PET-MAD-S 1.6 (machine-learned potential) gives a neutral Si vacancy (site 1 of 2) in monoclinic Ba1 Si4 Sr1 (No. 10) (24-atom cell, chemical potentials of the pure elements) a formation energy E<sub>f</sub> of 0.60 eV.

PET-OMat-S (machine-learned potential) predicts that a neutral In vacancy (next to 1 N) in In2NP (R3m) (28-atom cell, from the pure elements) has a formation energy E<sub>f</sub> of 1.87 eV.

DFT-PBE predicts that a neutral Mg vacancy in tetragonal Ge2 Mg1 Y2 (No. 127) (30-atom cell, chemical potentials of the pure elements) (remark: doubtful: it includes the strain energy of another functional's geometry) has a formation energy E<sub>f</sub> of 1.73 eV.

DFT (LDA) gives a neutral Al vacancy (next to 3 As and 1 Sb) in monoclinic Al4 As2 P1 Sb1 (No. 6) (32-atom cell, chemical potentials of the pure elements) (remark: doubtful: it includes the strain energy of another functional's geometry) a formation energy E<sub>f</sub> of 3.01 eV.

DFT-PBE gives a neutral Bi vacancy in rhombohedral sodium bismuth titanate (No. 146) (40-atom cell, chemical potentials of the pure elements) (remark: doubtful: it includes the strain energy of another functional's geometry) a formation energy E<sub>f</sub> of 5.04 eV.

MACE-MPA-0 (machine-learned potential) predicts that a neutral N vacancy (next to 3 Mo and 3 W) in WMo3N4 (P-6m2) (32-atom cell, from the pure elements) has a formation energy E<sub>f</sub> of 1.42 eV.

DFT (LDA) predicts that a neutral native Zn interstitial in cubic zinc oxide (No. 216) (in the zinc-rich limit, using a cell of 32 atoms) (remark: doubtful: it includes the strain energy of another functional's geometry) has a formation energy E<sub>f</sub> of 2.09 eV.

MACE-MPA-0 (machine-learned potential) predicts that a neutral As vacancy (site 2 of 2) in TiP-type zirconium monoarsenide (in the arsenic-rich limit, using a cell of 32 atoms) has a formation energy E<sub>f</sub> of 3.62 eV.